Simulation summary

r²SCAN gives Ga_Sc^{0} (14-fold site) in Sc3Rh4Ga in R-3m (supercell of 32 atoms) an electronic density of states near the Fermi level (within about 0.4 eV) of 0.340 states/eV per atom.
PET-MAD-S 1.6 (machine-learned potential) predicts that V_Pt^{0} (next to 2 Ag, 8 Pt and 2 Zr) in ZrPt6Ag in P4/mmm (supercell size: 32 atoms, reference: pure elements) has a formation energy E_f of 1.61 eV.